First-principles data

compound	space group	measured	theory	result
rhombohedral PbGe2I6	#166	-	r2SCAN+rVV10	atomic volume 37.6 Å3/atom
(3 3 1)-oriented Ni surface	-	Ni (fcc, Fm-3m): work function 5 eV (photoelectric)	r2SCAN	electron work function 4.48 eV
triclinic La4Ti5Te3O24	#1	-	r2SCAN	net magnetization 0.00 μ_B/atom
monoclinic Ga8Te12Se3	#15	-	r2SCAN+rVV10	bulk elastic modulus 28 GPa
cubic In32BP31	#215	-	r2SCANh	calculated band gap 0.00 eV
trigonal Li2CaO2	#164	-	HSE06	net magnetization 0.00 μ_B/atom
KBa2As5	Cmc21	-	HSE06	calculated band gap 0.74 eV
Zn8Al15RhO32	R-3m	-	r2SCANh	mass density 4.85 g/cm³; ΔE vs. competing phases -2 meV atom⁻¹